Ge(100)-(2×1) surface with two H per dimer (one on each atom) versus an amorphous SiO₂ surface with 4.1 OH sites per nm², initial uptake of PCl3 with no inhibitor, precursor pressure at the surface 10 Pa; transition-state theory on optB88-vdW//r²SCAN+rVV10 (no better than guessing on published processes) (remark: r2SCAN+rVV10 missed its lab check on sticking probabilities; first steps on ideal surfaces, not a film's selectivity; one patch of a glass that a learned potential made; the limits are for a further step that takes 1 s or no time; the slab has a lower form; this approach missed its lab check on selectivity; uptake on H-terminated Ge may be too low); lower bound of the common logarithm of the H-terminated Ge to SiO₂ uptake-rate ratio at T = 400 °C: -7.1; lower bound of the common logarithm of the H-terminated Ge to SiO₂ uptake-rate ratio at T = 500 °C: -7.8; lower bound of the common logarithm of the H-terminated Ge to SiO₂ uptake-rate ratio at T = 600 °C: -8.4; upper bound on log₁₀[r_uptake(H-terminated Ge)/r_uptake(SiO₂)] at T = 400 °C: 0.7; upper bound on log₁₀[r_uptake(H-terminated Ge)/r_uptake(SiO₂)] at T = 500 °C: 0.6; upper bound on log₁₀[r_uptake(H-terminated Ge)/r_uptake(SiO₂)] at T = 600 °C: 0.6